Computed values

Crystal  Space group  System  Method  Remark  Result
Ta2V3W  R-3m  +1% biaxial strain in the (11-20) plane  DFT-PBEsol  -  E_strain 3.009 meV/atom; half-trace of the in-plane stress tensor (compression negative) 3.284 GPa
hexagonal GaAlZn4O7  P63/mmc  -3% isotropic strain within the (0001) plane  DFT-HSE06  -  calculated band gap 2.90 eV
NaKIn2O2  Cm  -  DFT-PBEsol  doubtful: the gap is so narrow that the bands may be crossed or inverted  calculated smallest direct gap 0.611 eV
monoclinic GeBr4 (tetrabromogermane)  C2/c  -  HSE06+D3  -  calculated density 3.359 g/cc; mean nearest-neighbour (NN) spacing 2.277 Å; lattice constant a 12.57 Å; unit-cell edge length b 5.963 Å; c-axis length 11.66 Å; conventional unit cell angle β 117.5 deg
HNiTe2  Pmn21  -  HSE12  -  calculated band gap 0.00 eV
CrGaBr2F  P4/mmm  spins alternating (001) planes  DFT-r2SCAN  doubtful: it includes the strain energy of another functional's geometry  energy difference ΔE relative to the ferromagnetically initialised solution -11.53 meV per Cr atom
orthorhombic Pb2Au5Ca  Immm  -  rev-vdW-DF2  doubtful: it includes the strain energy of another functional's geometry  ΔE_f -0.23 eV/atom
orthorhombic Ni6PdPt2Fe3  Pmm2  at 5 GPa  DFT-HSE06  -  density of electronic states g(E) within roughly 0.4 eV on either side of the Fermi level 0.244 states/eV per atom; spin polarization around the Fermi energy -19.89 %; maximum site-projected spin moment 3.623 μ_B
C4H6As10  P21/c  -  r²SCAN+D3(BJ)  -  minimum distance from As to its nearest neighbors 1.510 Å; distance from As to its farthest first-shell neighbor 1.936 Å
tetragonal VHfO4  I41md  -  DFT-r2SCAN  -  lattice constant a 6.623 Å; c-axis length 6.081 Å; calculated density 7.307 g/cc; mean nearest-neighbour (NN) spacing 1.938 Å; minimum distance from V to its nearest neighbors 1.907 Å; distance from V to its farthest first-shell neighbor 2.005 Å
C10H5Cl2NO2  P-1  at 2 GPa  HSE06+D3  -  calculated band gap 3.72 eV
rhombohedral ordered LuTe0.5S0.5  R-3m  -  DFT-HSE06  -  mean atomic volume 23.3 Å3/atom
tetragonal Ga2ZnY3  I4/mmm  (001) biaxial strain, ε_∥ = +3%, ε_⊥ = 0  vdW-DF-cx  -  density of electronic states g(E) within roughly 0.4 eV on either side of the Fermi level 0.640 states/eV per atom
monoclinic C20H28Br2O4  P21/c  -  r²SCAN+D3(BJ)  -  calculated smallest direct gap 4.163 eV
SrCuZnGe2  I-4m2  -  DFT-PBEsol  -  density of electronic states g(E) within roughly 0.2 eV on either side of the Fermi level 0.234 states/eV per atom; modulus of rigidity (Hill average) 45.52 GPa; Young's modulus E in the Hill approximation 113.2 GPa; elastic modulus C11 142.3 GPa; elastic modulus C12 27.68 GPa; elastic modulus C13 47.25 GPa
orthorhombic NbTi3Si2  Fmm2  -  r²SCAN-L  doubtful: it includes the strain energy of another functional's geometry  ΔE_f -0.65 eV/atom
NbMo5Ir2  P-4m2  -  SevenNet-l3i5 (machine-learned potential)  without LO-TO splitting  highest optical phonon frequency at Γ 245 cm^-1
tetragonal Eu2Cs2AsSb  P4mm  -  SCAN+rVV10  -  maximum site-projected spin moment 6.674 μ_B
InAl2As2Sb  Cm  -  PET-OMAD-S (machine-learned potential)  -  mean atomic volume 26.5 Å3/atom
tetragonal GaPt6Ge  I-42m  (001) biaxial strain, ε_∥ = +1.6%, ε_⊥ = 0  PBEsol+SOC  -  density of electronic states g(E) within roughly 0.2 eV on either side of the Fermi level 0.590 states/eV per atom
CdBe2HgS4  I-42m  -  DFT-HSE06  -  mean atomic volume 19.4 Å3/atom
orthorhombic IrRuO4  Cmmm  +3% axial strain in the [010] direction  rSCAN  -  density of electronic states g(E) within roughly 0.2 eV on either side of the Fermi level 0.469 states/eV per atom; E_strain 11.95 meV/atom; σ_uniaxial (tensile > 0) 12.23 GPa
monoclinic C3H6CrN2O6  P21/m  -1.5% isotropic strain within the (001) plane  r²SCAN+rVV10  doubtful  hole effective mass (harmonic mean over directions) 4.729 m_e
monoclinic Ga2Ge2Te7  C2/m  -  PET-OMAD-S (machine-learned potential)  -  mean atomic volume 37.4 Å3/atom